{"compound": "O migration along the Σ5 (210)[001] symmetric tilt grain boundary in fcc Rh", "method": "r²SCAN", "remark": "this method missed its lab check", "Ea along [001], with any defect formation energy included [eV]": 0.86, "Ea along [12̄0], with any defect formation energy included [eV]": 1.06, "activation energy difference relative to bulk diffusion, along the easiest direction [eV]": -0.67, "ΔQ + E_seg for the direction of lowest activation energy, with ΔQ = Qgb − Q_bulk [eV]": -2.16}
{"compound": "freestanding (101)-oriented tetragonal ZrO₂ (P42/nmc) thin film with a thickness of 5 cation layers", "system": "orientation given for a 3.6 × 3.6 × 5.2 Å bulk cell, 1 × 2 nitrogen atoms replacing 1 × 3 oxygen atoms per 45 Å² cell on each face", "method": "one-shot HSE06 on r2SCAN+rVV10 orbitals and geometries", "remark": "not checked against measurements; it may have no barrier to the lower form; only metastable; the k-mesh can miss a band edge", "ionization energy (IE) on the side with the higher vacuum energy [eV]": 6.81, "ionisation energy I measured to the lower of the slab's two vacuum levels [eV]": 6.46, "E_vac − E_CBM at the surface with the higher vacuum level [eV]": 2.10, "electron affinity χ at the face with the lower vacuum level [eV]": 1.74, "computed energy gap (counting any surface states) [eV]": 4.72}
{"compound": "interstitial hydrogen just below the Al/Sc-terminated (111) surface of Al₃Sc", "system": "1.1 H atoms/nm², lowest-energy site within 2.15 Å below the surface", "method": "rev-vdW-DF2", "smallest of the three hydrogen vibration frequencies in the rigid-lattice approximation [1/cm]": 633, "frequency ν of the second stiffest of the three localized H modes with the host held fixed [1/cm]": 926, "wavenumber ν̃ of the highest of three localised hydrogen vibrations in a static lattice [1/cm]": 1046}
{"compound": "adsorbed SiO on Si-terminated tetragonal MoSi₂(112)", "method": "rev-vdW-DF2", "remark": "the surface itself rearranges", "minimum bond length from adsorbed-species oxygen to surface silicon [Å]": 1.67, "shortest bond between an Si atom of the adsorbate and an Si atom of the surface [Å]": 2.64, "minimum bond length from adsorbed-species silicon to surface molybdenum [Å]": 3.11, "O-Si bond length of the adsorbed species [Å]": 1.74}
{"compound": "O vacancy holding one H in amorphous In-Zn oxide (In:Zn = 5:1)", "system": "EF = CBM, chemical-potential references ½O₂, ½H₂", "method": "DD-PBE0", "remark": "a learned potential made the glass; not checked against measurements; some of its traps are shallow in r2SCAN, and may ionise in a larger cell", "standard deviation of the site-dependent formation energy for the charge state q = -1 [eV]": 0.65}
{"compound": "β-Ga₂O₃ (C2/m) with substitutional Ge_Ga at a concentration of 1.6×10²¹ cm⁻³ (4.17% of Ga sites)", "system": "periodic neutral impurity centers of C1h symmetry, 4 O in the first coordination shell, pristine r2SCAN lattice vectors, non-SOC calculation", "method": "r²SCAN", "remark": "the same calculation in HSE06 missed its lab check; another form is close in energy, and other methods may prefer it", "EF − EV [eV]": 4.183, "increase in the optical absorption threshold energy [eV]": 1.231, "electron Drude effective mass [mₑ]": 0.487, "bare plasma frequency ωp [eV]": 2.12}
{"compound": "the gas-phase ion-pair formation e⁻ + Rh(CNMe) → Rh⁺ + CNMe⁻ (as loosely held pieces) + e⁻", "system": "CNMe: methyl isocyanide", "method": "ωB97M-V//ωB97X-D3(BJ)", "remark": "not checked against measurements; an atom's spin-orbit lowering may be too small", "thermochemical threshold at 0 K [eV]": 9.45}
{"compound": "amorphous In-Ga-Zn oxide (In:Ga:Zn = 1:1:2)", "system": "Zn atom (bonded to 4 O; 3.56 Å from the defect) at an O vacancy (charge 0; the missing O was bonded to 1 Ga and 3 Zn; nearest metals Ga at 1.4 Å, Zn at 1.7 Å, Zn at 2.0 Å, Zn at 2.2 Å and In at 2.9 Å)", "method": "r²SCAN", "remark": "such values missed their lab check; a learned potential made the glass", "⁶⁷Zn quadrupolar coupling constant C_Q [MHz]": 11.7, "EFG tensor asymmetry": 0.72}
{"compound": "anatase TiO2", "space_group": "I41/amd", "system": "vacancy of Ti, charge 0, spin 1, about C1 symmetry, nucleus: O with 3 Ti at 1.94 to 1.97 Å, 2.86 Å from the atom with the most spin", "method": "HSE", "remark": "the state is in doubt", "isotropic ¹⁷O hyperfine constant A_iso [MHz]": -1.51, "¹⁷O anisotropic hfi parameter (A∥ − a)/2 [MHz]": -1.06, "oxygen-17 quadrupole coupling constant (QCC) [MHz]": -1.09, "asymmetry parameter of the electric-field-gradient (EFG) tensor": 0.29, "Voronoi spin population of the atom [electrons]": 0.010, "atomic p spin population ρp (PAW sphere) [electrons]": 0.008}
{"compound": "non-crystalline In₂O₃", "system": "no defects", "method": "LAK ΔSCF on r2SCAN geometries", "remark": "such values missed their lab check; a learned potential made the glass", "change in the mean binding-energy difference O 1s less In 3d (relative to crystalline In2O3, mean over 4 quenched samples) [eV]": -0.11, "change in the mean binding-energy difference O 1s less In 3d (relative to crystalline In2O3, lowest of 4 quenched samples) [eV]": -0.14, "change in the mean binding-energy difference O 1s less In 3d (relative to crystalline In2O3, highest of 4 quenched samples) [eV]": -0.10, "1σ scatter of the shift in mean BE(O 1s) − mean BE(In 3d) over 4 quenched structures [eV]": 0.02}
{"compound": "S-on-W substitutional defect in suspended monolayer 2H-WS₂ subjected to 4% equibiaxial tension", "method": "r2SCAN+rVV10+SOC", "remark": "such values missed their lab check", "(0/+) CTL above the VBM [eV]": -0.40, "(0/+) CTL below the CBM [eV]": 1.38, "ε(+1/0) − E_vac [eV]": -6.07, "(-/0) CTL above the VBM [eV]": 1.11, "(-/0) CTL below the CBM [eV]": -0.12, "ε(0/-1) − E_vac [eV]": -4.57}
{"compound": "orthorhombic Pca2_1 ZrO₂ with Gd and Ti on 12.5% and 6.25% of the cation sites and compensating V_O on 3.12% of the O sites", "system": "σ = 0, single SQS configuration, Zr₂₆Gd₄Ti₂O₆₂", "method": "LDA", "remark": "the polar phase is strongly distorted", "mean static dielectric constant at fixed strain": 27.4, "κ along the long axis a (static, fixed strain)": 22.4, "static relative permittivity εr along the b axis at constant strain": 27.9, "static k value along the polar c axis at fixed strain": 31.8}